First-principles data

[rev-vdW-DF2] BH3/RuAl(110) adsorption system with a bare substrate, coverage 1.00 per nm², intact (remark: partly dissociated, with a bond stretched by over 18%): closest bonding distance of adsorbate B to surface Ru = 2.19 Å
[rev-vdW-DF2] BOC(CH3)(CHC(CH3)(O)) adsorbed on Ru(10-15): shortest interfacial B–Ru bond, adsorbate B to surface Ru = 2.16 Å, shortest interfacial C–Ru bond, adsorbate C to surface Ru = 2.17 Å, shortest interfacial O–Ru bond, adsorbate O to surface Ru = 2.02 Å, internal B-O bond length of the adsorbate = 1.38 Å, longest oxygen-carbon bond length in the adsorbate = 1.43 Å, maximum C–C bond distance in the adsorbate = 1.50 Å